Simulation summary

LaMnIrSi2 (I-4m2, tetragonal)
functional: r²SCAN
nearest neighbours (Ir–Si): 2.45 Å
nearest neighbours (Mn–Si): 2.45 Å
nearest neighbours (La–Si): 3.17 Å

Pd9Sb2Te (P4/mmm, tetragonal)
functional: r²SCAN
nearest neighbours (Pd–Sb): 2.77 Å
nearest neighbours (Pd–Pd): 2.81 Å
nearest neighbours (Pd–Te): 2.84 Å

Au7InGe2 (I4/mmm)
functional: r²SCAN
nearest neighbours (Au–Ge): 2.65 Å
nearest neighbours (Au–Au): 2.93 Å
nearest neighbours (Au–In): 2.93 Å

C4H12CoN2O6S2 (P2_1/c, monoclinic)
functional: r²SCAN+rVV10
nearest neighbours (N–H): 1.02 Å
nearest neighbours (H–C): 1.09 Å
nearest neighbours (O–S): 1.46 Å
nearest neighbours (N–Co): 2.10 Å